First-principles data

compound  symmetry  functional  result
Au3Mg6Sr2  P-62m, No. 189  r²SCAN  mean Bader charge (Sr) 1.39 e; mean Bader charge (Mg) 0.94 e; mean Bader charge (Au) -2.81 e
OsCuAc2O8  P-1, No. 2  r²SCAN  electron density of states mass 5.9 m_e; effective density of conduction states at 300 K 3.6e+20 per cm³; distance to the next conduction band of its spin 0.05 eV; hole mass 1.7 m_e; hole density of states mass 2.2 m_e; effective density of valence states at 300 K 8.4e+19 per cm³
SnBa2S4  Pna21, No. 33  r²SCAN+rVV10  bulk over shear modulus 2.35; longitudinal sound speed 3.68 km/s; transverse sound speed 1.92 km/s; mean sound speed 2.15 km/s; Debye temperature 206 K; minimum lattice thermal conductivity 0.44 W/(m K)
C10H17N7O2  P-1, No. 2  r²SCAN+rVV10  energy of formation -0.09 eV per atom
Hf3SiC2  P63/mmc, No. 194  r²SCAN  mean Bader charge (Hf) 1.84 e; mean Bader charge (Si) -1.22 e; mean Bader charge (C) -2.15 e
PaPb2Cs3O6  P-3m1, No. 164  r²SCAN  mean Bader charge (Cs) 0.82 e; mean Bader charge (Pb) 1.11 e; mean Bader charge (Pa) 2.94 e; mean Bader charge (O) -1.27 e
Zn6CuCa2  P-3m1, No. 164  r²SCAN  states at the Fermi level per eV per atom of its element (Ca 3d) 0.62; states at the Fermi level per eV per atom of its element (Cu 3d) 0.095; states at the Fermi level per eV per atom of its element (Zn 3d) 0.007
Eu2LiCsO4  Cmcm, No. 63  HSE06  computed band gap 2.94 eV
Al3FeLa3Ge2  P-62m, No. 189  r²SCAN  largest spin moment within a sphere 2.53 μB
InHf3  Pm-3m, No. 221  r²SCAN  elastic constant (C11) 170 GPa; elastic constant (C12) 79.6 GPa; elastic constant (C44) 87.5 GPa
KCrC2O6  R-3, No. 148  r²SCAN+U  energy of formation -1.92 eV per atom
AuPt5Si  P4/mmm, No. 123  r²SCAN  shear modulus 58.0 GPa; Young's modulus 160 GPa; Poisson ratio 0.38; density 18.1 g/cm³; hydrostatic bulk modulus 227 GPa; universal anisotropy index 1.2
copper(I) hexafluoroarsenate (CuAsF6)  P-31c, No. 163  r²SCAN  mean electron mass 0.59 electron masses
ZnY3N  Pnma, No. 62  r²SCAN  sunlight absorbed by an opaque piece 53 %; daylight through a 10 nm film 32 %; width of hyperbolic range 0.00 eV; mean interband ε2 from 800 to 2500 nm 22
K6Fe2O5  Cm  r²SCAN+U  elastic constant (C11) 58.6 GPa; elastic constant (C12) 25.0 GPa; elastic constant (C13) 30.1 GPa; elastic constant (C22) 56.5 GPa; elastic constant (C23) 21.5 GPa; elastic constant (C33) 48.1 GPa
GaIrNiCo  F-43m, No. 216  r²SCAN  interband ε2 (0.5 eV) 25; interband ε2 (0.75 eV) 24; interband ε2 (1 eV) 34; interband ε2 (1.25 eV) 34; interband ε2 (1.5 eV) 29; interband ε2 (2 eV) 18
Co9CeSi4  I4/mcm, No. 140  r²SCAN  shear modulus 68.4 GPa; Young's modulus 184 GPa; Poisson ratio 0.34; density 7.60 g/cm³; hydrostatic bulk modulus 194 GPa; universal anisotropy index 1.1
PdIn4  I4/mmm  r²SCAN  states at the Fermi level 0.43 per eV per atom
SnIn3La2  Pmm2, No. 25  r²SCAN  colour CIELAB (L*) 74; colour CIELAB (a*) 3; colour CIELAB (b*) -1; colour CIELAB (C*) 3
MgHfRhIn  P4mm  r²SCAN  hydrostatic bulk modulus 81.2 GPa
SnV2(PO4)3  C2  r²SCAN+U  nearest neighbours (P–O) 1.51 Å; nearest neighbours (V–O) 1.81 Å; nearest neighbours (Sn–O) 2.22 Å
sodium monouranate (Na2UO4)  Cmmm, No. 65  r²SCAN shifted to the HSE06 gap  onset of direct absorption at 1 per μm 4.70 eV; computed onset above band gap 0.69 eV; onset of direct absorption at 10 per μm 4.90 eV; direct absorption at 589 nm 0.00 per μm; efficiency of an ideal solar cell 0.5 μm thick by direct absorption 0.0 %
Au3PdLa2  Pmm2, No. 25  r²SCAN  computed band gap with spin-orbit coupling 0.00 eV
Ni6GeAs  P4/mmm  r²SCAN  electrons per atom (filled shells, As 4s) 1.7; band centre from the Fermi level (filled shells, As 4s) -12.86 eV; electrons per atom (filled shells, As 4p) 3.7; band centre from the Fermi level (filled shells, As 4p) -5.96 eV